Simulation summary

- cyclo[C(CH2CH3)(SiCl)CHCHCHCH] on Ni-terminated δ-Ni2Si(100) (axes b < a < c): rev-vdW-DF2 d(Si_ads–Ni_surf), shortest 2.31 angstrom, shortest bond from adsorbate Si to surface Si 2.65 angstrom, d(C_ads–Ni_surf), shortest 2.07 angstrom, maximum C-C bond length within the adsorbate 1.55 angstrom, intra-adsorbate C–Si bond length 1.95 angstrom, intra-adsorbate Si–Cl bond length 2.15 angstrom